Simulation summary

NiSi (Pnma, no. 62), free-standing 0.77 nm thick (100) film, 12-atomic-layer slab, Si-terminated on both sides, unrelaxed spacing of 0.87 Å to the subsurface Ni layer, ordered O adlayer of 5.4 atoms/nm² on the top surface by r²SCAN (remark: this method missed its lab check on elements' work functions) → work function Φ averaged over both faces 5.48 eV
bare TiN(100), inhibitor layer of pentanenitrile (bound by BuCN → C5H8N* + ½ H2), 1.78 nm² cell, 0.6 molecules per nm² by r²SCAN+rVV10 → work function φ 2.98 eV
clean Mo(110), inhibitor layer of N,N-dimethylaniline (bound by PhNMe2 → C8H10N* + ½ H2), 1.54 nm² supercell, coverage of 0.7 molecules/nm² by r²SCAN+rVV10 → work function φ 3.81 eV
SiH₃/Mo₃Si(110) adlayer system with Si termination, lateral cell area: 1.35 nm² by rev-vdW-DF2 → surface work function at 4.4 adsorbates/nm² 4.10 eV, average Bader charge per adsorbate at a coverage of 4.4 nm⁻² -0.28 e, surface work function at 5.9 adsorbates/nm² 4.44 eV, average Bader charge per adsorbate at a coverage of 5.9 nm⁻² -0.20 e
Me-amd-covered Co(0001), 0.85 nm² cell, Me-amd: N,N'-dimethylacetamidinate by rev-vdW-DF2 (remark: a forced packing, past saturation) → surface work function at 4.7 adsorbates/nm² 2.24 eV, average Bader charge per adsorbate at a coverage of 4.7 nm⁻² -0.58 e
SiH(ads) on tetragonal WSi₂(112), Si termination, lateral cell area: 1.24 nm² by rev-vdW-DF2 (remark: the surface itself rearranges; lies above a mixture of thinner and denser layers in rev-vdW-DF2; may be far too high, as forms that rebuild the surface were set aside) → surface work function at 7.2 adsorbates/nm² 4.29 eV, average Bader charge per adsorbate at a coverage of 7.2 nm⁻² -0.02 e
Cu(111) surface carrying 9.1 adsorbed nitrogen atoms per nm², with no termination before adsorption, A = 0.66 nm² per surface cell by r²SCAN+rVV10 (remark: a rebuilt layer, which a real surface needn't reach; this method missed its lab check on level shifts) → E_vac − E_F 5.01 eV, Δφ vs. the unmodified surface 0.06 eV
Ir(111) surface carrying 1.3 adsorbed iodine atoms per nm², with no termination before adsorption, A = 0.76 nm² per surface cell by r²SCAN+rVV10 (remark: this method missed its lab check on level shifts) → E_vac − E_F 4.91 eV, Δφ vs. the unmodified surface -0.74 eV
MoSi2 (I4/mmm), free-standing 1.26 nm diameter [100] nanowire, 30 atoms per repeat, as Mo10Si20 by RPBE on rescaled r²SCAN geometries (remark: this method missed its lab check on elements' work functions) → electron work function 4.52 eV
Al₃Sc (Pm3̄m, no. 221), free-standing 0.24 nm thick (111) film, 1-atom-thick layer by PBEsol on rescaled r²SCAN geometries (remark: this method missed its lab check on elements' work functions) → electron work function 4.24 eV
initially bare Al(100), after adsorbing 25.1 H per nm², 1.27 nm² cell by rev-vdW-DF2//r²SCAN+rVV10 (remark: a rebuilt layer, which a real surface needn't reach; r2SCAN+rVV10 missed its lab check on level shifts) → E_vac − E_F 4.49 eV, Δφ vs. the unmodified surface 0.05 eV
Ru (P6₃/mmc, no. 194), free-standing 0.94 nm diameter [10-10] nanowire, 24-atom repeat unit by RPBE on rescaled r²SCAN geometries (remark: this method missed its lab check on elements' work functions) → electron work function 4.18 eV
IrAl (Pm3̄m, no. 221), free-standing 1.56 nm diameter [111] nanowire, wire stoichiometry Al₃₇Ir₃₇, 74 atoms in the 1D unit cell by PBEsol on rescaled r²SCAN geometries (remark: this method missed its lab check on elements' work functions) → electron work function 5.06 eV
N(CH₃)₂ adlayer on the Hf/N-terminated HfN(100) surface, lateral cell area: 1.03 nm² by rev-vdW-DF2 (remark: the program warned about an electronic state) → surface work function at 1.0 adsorbates/nm² 2.93 eV, average Bader charge per adsorbate at a coverage of 1.0 nm⁻² -0.64 e, surface work function at 1.9 adsorbates/nm² 2.99 eV, average Bader charge per adsorbate at a coverage of 1.9 nm⁻² -0.62 e, surface work function at 2.9 adsorbates/nm² 3.06 eV, average Bader charge per adsorbate at a coverage of 2.9 nm⁻² -0.61 e
one rhodium atom on an unsupported 1H-TaS₂ monolayer with a pair of sulfur vacancies stacked directly above one another in the two faces, adatom at its adsorption site, supercell with 46 sheet atoms by rev-vdW-DF2 → work function Φ from the vacuum level on the atom's side 5.82 eV
NbAs (I4₁md, no. 109), free-standing 0.96 nm diameter [110] nanowire, wire stoichiometry Nb₁₀As₁₀, 20 atoms in the 1D unit cell by r²SCAN (remark: this method missed its lab check on elements' work functions; partly reconstructed from the ideal cut) → electron work function 4.18 eV